tantalum tungsten titanium sulfide TaWTiS₆ (Cm)
functional: r2SCAN+D3(BJ)
DOS near EF (about ±0.2 eV): 0.348 states/eV per atom

Sc3HfCo4 (Pmmm), +0.75% biaxial strain in the (001) plane
functional: BEEF-vdW
DOS near EF (about ±0.2 eV): 0.425 states/eV per atom
spin polarisation near the Fermi level: 47.15 %
highest spin moment of any atom: 0.635 μB

MoRh₆Sn intermetallic (P4/mmm)
functional: PBEsol
DOS near EF (about ±0.2 eV): 0.628 states/eV per atom

CaLaGaSn intermetallic (Amm2)
functional: r2SCAN
DOS near EF (about ±0.2 eV): 0.449 states/eV per atom
⟨vF⟩: 3.289 10⁵ m/s
isotropic shear modulus μ (Hill approximation): 31.17 GPa
aggregate Young's modulus Y (VRH): 77.57 GPa
VRH Poisson's ratio: 0.244
isotropic aggregate VP: 4.217 km s⁻¹